{"compound": "SiH3(NMe2) adsorbed on amorphous SiO2 with 4.1 OH per nm²", "system": "coverage 0.69 per nm², intact", "method": "RPBE-D3//r2SCAN+rVV10", "remark": "the same calculation in r2SCAN+rVV10 missed its lab check; one small patch, and a learned potential made the glass; the surface is metastable, as it has a lower form", "energy of adsorption, negative when adsorption is favorable [eV]": -0.86}